Computed values

With rev-vdW-DF2//r2SCAN+rVV10, we obtain for the removal of one surface atom as TiF3(g) on TiN(111), with a full layer of O in the places of the next N, after adsorbing 19.4 F per nm² (A = 0.93 nm² per surface cell) (remark: not checked against measurements; a rebuilt layer, which a real surface needn't reach; an upper bound) an energy cost of removal at the easiest site found, with any ligands abstracted from the surface of 3.21 eV. With r2SCAN+rVV10, we obtain for the removal of one surface atom as AlBr3(g) on initially unpassivated RuAl(110) with bromine adsorbed to an areal density of 12.0 atoms/nm² (A = 1.00 nm² per surface cell) (remark: not checked against measurements; a rebuilt layer, which a real surface needn't reach; an upper bound; r2SCAN+rVV10's magnetism here may be an artefact) an energy cost of removal at the easiest site found, with any ligands abstracted from the surface of 0.99 eV.